| Compound | Symmetry | Case | Theory | Remark | Result |
|---|---|---|---|---|---|
| Rb2CaCd2O4 | C2/m | - | DFT-LDA | - | volume 17.4 Å³ per atom |
| In2LaNC2 | P-3m1, #164 | - | r2SCAN meta-GGA | - | bulk modulus 128 GPa |
| CrBiScCuO6 | Cm, #8 | - | r²SCAN+rVV10 | - | density of states within about 0.4 eV of the Fermi level 0.198 states/eV per atom; spin polarisation near the Fermi level 96.92 %; largest spin moment on one atom 1.948 μB |
| AgYGe2S4 | P2/m, #10 | - | WC | - | hole mass (harmonic mean over directions) 0.255 m_e |
| MoZr3Si2Ge2 | Pmm2, #25 | - | PET-OMAD-S (machine-learned potential) | without LO-TO splitting | highest zone-center phonon frequency 376 cm⁻¹ |
| TaV | Cmmm, #65 | - | HSE06 hybrid DFT | - | theoretical band gap 0.00 eV |
| InTi2C | P6_3/mmc, #194 | uniaxial [0001] strain of -2.25% | LDA (VWN) | - | density of states within about 0.2 eV of the Fermi level 0.319 states/eV per atom |
| In2CdSiO6 | R3, #146 | - | DFT (PBEsol) | - | theoretical band gap 1.36 eV |
| PdCs2Br4 | I4/mmm, #139 | - | HSE06 hybrid DFT | - | theoretical band gap 2.97 eV |
| InCu3Au2 | P-6m2, #187 | using the Au2Ag3In cell parameters | vdW-DF-cx | doubtful: a control may not isolate what it is meant to, or may not be quite as described | density of states within about 0.2 eV of the Fermi level 0.322 states/eV per atom |
| D022 Al3Nb | I4/mmm, #139 | - | DFT (PBEsol) | - | density of states within about 0.4 eV of the Fermi level 0.175 states/eV per atom; highest zone-centre vibration of the computed cell 361.5 cm⁻¹ |
| AgZnSr2P2 | P-6m2, #187 | - | r2SCAN meta-GGA | - | density of states within about 0.2 eV of the Fermi level 0.507 states/eV per atom; Drude plasma energy (mean over directions) 3.069 eV; Drude plasma energy (in the basal plane) 3.649 eV; Drude plasma energy (along c) 1.279 eV; resistivity times mean free path, ρλ (mean over directions) 21.99 10⁻¹⁶ Ω m²; resistivity times mean free path, ρλ (in the basal plane) 16.13 10⁻¹⁶ Ω m² |